Calculations on germanium dichloride [P2₁2₁2₁, #19] with TPSSh yield a calculated band gap of 3.24 eV. With AM05, we obtain for MoGe [Cmcm] a calculated band gap of 0.00 eV. With PBEsol+DMFT, we obtain for C₄V₃ [Immm, #71] a calculated band gap of 0.00 eV. Calculations on wurtzite-derived zinc silicon nitride (sheared by +5.4% between the [001] and [100] axes) with DSH (remark: doubtful: differences from other cells or methods may come from unequal k-meshes, smearings or other settings) yield a calculated band gap of 5.48 eV. Calculations on PbSe₄Sr₄Te [I4/m, #87] with DFT-HSE06 yield a calculated band gap of 2.32 eV. Calculations on Be2PN3 [Cmc21] with evGW0@r2SCAN yield a calculated band gap of 6.86 eV. With ωB97X, we obtain for As₃GaIn₃Sb [Amm2, #38] (remark: doubtful: the run may have ended in a false, metastable or unconverged electronic or spin state) a calculated band gap of 4.05 eV. With DFT-HSE06, we obtain for Mo₃Nb₂W [Cmmm, #65] a calculated band gap of 0.00 eV. With DFT-HSE06, we obtain for Al3BN2P2 [P-4m2] (at 4 GPa) a calculated band gap of 1.06 eV. Calculations on GeO₄Sn [Pmn2₁, #31] with DD-RSH-CAM yield a calculated band gap of 4.52 eV. Calculations on LuBS3 [C2/m] (on the lattice of LaBS3) with DFT (LDA) yield a calculated band gap of 1.47 eV. Calculations on As₂In₃N [Cmc2₁, #36] with DFT-HSE06 yield a calculated band gap of 0.41 eV. With SCAN, we obtain for antiperovskite Ba₃OSn a calculated band gap of 0.00 eV. With AM05, we obtain for Br₅ClGe₂Sr [Cm, #8] a calculated band gap of 2.51 eV. Calculations on CN₃TiW₃ [Pmm2, #25] with r2SCAN+SOC yield a calculated band gap of 0.00 eV. Calculations on Au₂CdF₈ [C2/m, #12] (keeping the MgAu₂F₈ lattice) with BEEF-vdW yield a calculated band gap of 1.72 eV. With HSE06+D3(BJ), we obtain for Br₂Hg₃Sb₂ [P1̄, #2] a calculated band gap of 0.29 eV. With DFT-HSE06, we obtain for Cs₂IrLiO₆ [Fm3̄m, #225] a calculated band gap of 1.42 eV. Calculations on BeZn2S3 [P3m1] (at 1 GPa) with r2SCAN+D4 yield a calculated band gap of 3.34 eV. With HSE12s, we obtain for Al₂AsP [P4̄m2, #115] a calculated band gap of 1.89 eV. Calculations on AgAlGa₄Se₈ [P4̄2m, #111] with DFT-PBEsol yield a calculated band gap of 0.47 eV. Calculations on Cl₆CsInK₂ [R3, #146] (biaxial ε∥ = +1%, (0001) plane) with DFT-r2SCAN yield a calculated band gap of 4.39 eV. Calculations on VNb2 [I4/mmm] (on the lattice of VMo2) with DFT (LDA) yield a calculated band gap of 0.00 eV. With HSE03+SOC, we obtain for Rh₂TaV₅ [P4̄m2, #115] a calculated band gap of 0.00 eV.